Simulation summary

MgAs2O6 (P-31m, #162), under uniaxial strain of -1.6% in the [11-20] direction by SevenNet-l3i5 (machine-learned potential) => strain energy 2.148 meV/atom, σ_uniaxial (tensile > 0) -4.121 GPa